{"formula": "Ag1 Al4 Co2 Ni1 (100) surface", "sg": "Cmmm, No. 65", "case": "9.1 Å film", "xc": "PET-OMat-S (machine-learned potential)", "surface energy σ [J/m^2]": 1.66}
{"formula": "Mo1 Nb2 (001) surface", "sg": "I4/mmm, No. 139", "case": "19.4 Å film", "xc": "MS-B86bl", "remark": "doubtful: it includes the strain energy of another functional's geometry", "surface energy σ [J/m^2]": 2.67}
{"formula": "As1 Be1 H1 Sr1 (112̄0) surface", "sg": "P3m1, No. 156", "case": "9.9 Å film", "xc": "PBEsol+D3(BJ)", "remark": "doubtful: it includes the strain energy of another functional's geometry", "surface energy σ [J/m^2]": 1.31}
{"formula": "MgLaZnIn2", "sg": "I-4m2", "case": "(100) surface, 4.5 Å film", "xc": "HSE06", "remark": "doubtful: it includes the strain energy of another functional's geometry", "surface energy σ [J/m^2]": 0.91}
{"formula": "Br4 Ca1 Tl2 (100) surface", "sg": "C2/m, No. 12", "case": "12.2 Å film", "xc": "GAM", "remark": "doubtful: it includes the strain energy of another functional's geometry", "surface energy σ [J/m^2]": 0.11}
{"formula": "Hf1 Ir2 Zn1 (110) surface", "sg": "Fm3̄m, No. 225", "case": "11.0 Å film", "xc": "optB86b-vdW", "remark": "doubtful: it includes the strain energy of another functional's geometry", "surface energy σ [J/m^2]": 2.38}
{"formula": "Ti4Nb3Pt2", "sg": "P-3m1", "case": "(0001) surface, 8.4 Å film", "xc": "HSE06", "remark": "doubtful: it includes the strain energy of another functional's geometry", "surface energy σ [J/m^2]": 3.98}
{"formula": "UCo", "sg": "I213", "case": "(110) surface, 13.2 Å film", "xc": "SOGGA", "remark": "doubtful: it includes the strain energy of another functional's geometry", "surface energy σ [J/m^2]": 2.45}
{"formula": "lanthanum tantalate (LaTaO₄)", "sg": "I4₁/a, No. 88", "case": "(001)-oriented surface, 5.7 Å film", "xc": "PBEsol", "surface energy σ [J/m^2]": 0.72}
{"formula": "Fr1 Hg1 Li1 Se2 (100) surface", "sg": "I4̄m2, No. 119", "case": "6.6 Å film", "xc": "PET-MAD-S 1.6 (machine-learned potential)", "surface energy σ [J/m^2]": 0.39}
{"formula": "Ba1 Ge2 Sn2 (100) surface", "sg": "I4/mmm, No. 139", "case": "9.8 Å film", "xc": "PBEsol", "surface energy σ [J/m^2]": 0.43}
{"formula": "Ni2 Y1 Zn1 (001) surface", "sg": "Pmma, No. 51", "case": "13.0 Å film", "xc": "LDA", "remark": "doubtful: it includes the strain energy of another functional's geometry", "surface energy σ [J/m^2]": 1.13}